First-principles data

With r²SCAN+D4, we obtain for hexagonal NbHfI6 (#189) (no spin) an energy of formation of -0.80 eV/atom. With r²SCAN+rVV10, we obtain for triclinic VCsS2 (#2) an energy of formation of -1.36 eV/atom. With DFT-r2SCAN, we obtain for orthorhombic GaIrRe2 (#63) an energy of formation of 0.04 eV/atom. Calculations on half-Heusler IrHfSb (#216) with DFT-r2SCAN yield an energy of formation of -1.05 eV/atom. With r²SCAN+U+rVV10, we obtain for monoclinic CoLa4I5 (#12) an energy of formation of -1.19 eV/atom. With r²SCAN+U+rVV10, we obtain for Ba2VO4 (I4/mmm) an energy of formation of -2.96 eV/atom. Calculations on calcite-type AlBO3 (R-3c) with DFT-PBE yield an energy of formation of -2.68 eV/atom. With DFT-r2SCAN, we obtain for NaNi2O4 (P21/m) an energy of formation of -1.26 eV/atom. With DFT-PBE, we obtain for Bi2Si2O7 (P-1) (no spin) an energy of formation of -2.07 eV/atom. With DFT-PBE, we obtain for cubic KPF6 (#225) an energy of formation of -2.77 eV/atom. Measurements on KPF6 (phase not stated) find a formation enthalpy of -2350.6 kJ/mol. With DFT-r2SCAN, we obtain for orthorhombic HfB2O5 (#58) an energy of formation of -2.89 eV/atom. With DFT-r2SCAN, we obtain for tetragonal VTaC2 (#123) an energy of formation of -0.58 eV/atom. With DFT-PBE, we obtain for MgCu2-type Pt2Y an energy of formation of -1.09 eV/atom. Calculations on Li3PS4 (Pmc21) with DFT-r2SCAN yield an energy of formation of -1.07 eV/atom. With DFT-r2SCAN, we obtain for tetragonal Al2TiZr (#123) an energy of formation of -0.46 eV/atom. With r²SCAN+rVV10, we obtain for rhombohedral Nb2AsTe2 (#166) an energy of formation of -0.63 eV/atom. With DFT-r2SCAN, we obtain for NiV3S6 (P-1) an energy of formation of -1.01 eV/atom. With r²SCAN+D4, we obtain for triclinic SbAs3S6 (#1) an energy of formation of -0.20 eV/atom. Calculations on tetragonal MnLiCsTe2 (#119) with DFT-r2SCAN yield an energy of formation of -1.11 eV/atom. Calculations on cubic Sn2Co21B6 (#225) with DFT-r2SCAN yield an energy of formation of -0.08 eV/atom. With DFT-PBE, we obtain for La5Ni2Te2 (Cmcm) an energy of formation of -0.81 eV/atom. With r²SCAN+rVV10, we obtain for CsMnFeSe3 (C2/m) an energy of formation of -0.94 eV/atom. Calculations on orthorhombic CO2 (#64) with PBE0 yield an energy of formation of -1.33 eV/atom. Calculations on cubic Cu2O (#224) with DFT-PBE yield an energy of formation of -0.39 eV/atom. Measurements on it find a formation enthalpy of -40.3 kcal/mol, or -0.583 eV/atom (cuprite, 298 K).